First-principles data

[r2SCAN+rVV10] clean Si(001)-2x1, rebonded SB-stepped, reaction SiCl2(g) → SiCl2* (addition to dangling bonds; the Si atom bridges the two sites) at two neighbouring rebonded atoms at a step's foot (bare Si and bare Si), 4.73 nm² cell (remark: not checked against measurements; a structure isn't fully relaxed; the steps were kept buckled, though a level form with spins is lower in some methods): reaction energy ΔE, separated reactants → product = -3.21 eV
[rev-vdW-DF2] SiClF3_ads → SiClF2_ads + F_ads on silicon-terminated TaSi2(10-12) (remark: not checked against measurements): reaction energy with each species adsorbed separately = -0.33 eV
[rev-vdW-DF2] cleavage of iodine from surface-bound AlCl2I, with AlCl2 and I both staying adsorbed, on θ-CuAl2(001) terminated by aluminum (remark: this method puts whole depositions too far uphill): reaction energy with each species adsorbed separately = 0.03 eV
[r2SCAN+rVV10] clean Si(001)-(2×1) under −3.0% biaxial strain, reaction Ga (adatom) + Si (top layer) → Ga (top layer) + Si (adatom) (an adatom's exchange into the top layer), 2.22 nm² cell (remark: not checked against measurements; a bare dimer is flat rather than buckled in some state): reaction energy = 0.66 eV
[RPBE//rev-vdW-DF2] the reaction CH3C(CH)CH* → CH3CCH* + CH* on Mo(321) (remark: not checked against measurements): reaction energy with each species adsorbed separately = -0.39 eV
[r2SCAN+rVV10//rev-vdW-DF2] *RhCl(CO)2 + *B → *Rh(CO)2 + *BCl on Rh(211) (remark: this method puts whole depositions too far uphill; the slab's lower magnetic state isn't used): reaction energy with each species adsorbed separately = 0.16 eV
[rev-vdW-DF2] the reaction HCOOH* → CHOH* + O* on Ru(0001) precovered with 1.9 (EtCp) per nm², 1.59 nm² cell (remark: not checked against measurements; an adsorbed state may be short-lived): reaction energy with each species adsorbed separately = -0.50 eV
[r2SCAN+rVV10//rev-vdW-DF2] dissociation of adsorbed AlBr2Cl into adsorbed AlBr2 and an adsorbed Cl atom on Al-terminated γ-TiAl(110) (remark: this method puts whole depositions too far uphill; the slab's lower magnetic state isn't used): reaction energy with each species adsorbed separately = 0.15 eV
[HSE06-D3(BJ)//r2SCAN+rVV10] amorphous SiO2 with 4.1 OH per nm², reaction [C6H4N3]* + HfCl4 → Cl* + [C6H4N3]HfCl3 at a full inhibitor layer of benzotriazole (bound by benzotriazole + OH* → C6H4N3* + H2O; 2.1 per nm²), less one molecule per cell,, 1.45 nm² cell (remark: not checked against measurements; one patch of a glass that a learned potential made; the reference layer relaxed to a lower form; the slab has a lower form): energy of the adsorbed products relative to the separated reactants = -0.27 eV, reaction energy to the fully separated products, referenced to the separated reactants = 0.75 eV
[rev-vdW-DF2] the reaction Ta((CH3)3CN)(N(CH3)2)3* → Ta((CH3)3CN)(N(CH3)2)2* + N(CH3)2* on Al-terminated Al3Ta(110) (remark: this method puts whole depositions too far uphill): reaction energy with each species adsorbed separately = -0.67 eV
[RPBE//rev-vdW-DF2] bond scission in CH2CHCHC* yielding CHCHCHC* + H* on hexagonal MoSi2(10-11) terminated by Si atoms (remark: not checked against measurements): reaction energy with each species adsorbed separately = 0.03 eV
[rev-vdW-DF2] breakup of surface-bound SiF2I into surface-bound SiF2 and I fragments on (021)-oriented, Si-terminated C49 TiSi2 (crystal axes chosen so that a < c < b) (remark: not checked against measurements; a pose with a barely broken bond is lower): reaction energy with each species adsorbed separately = -0.74 eV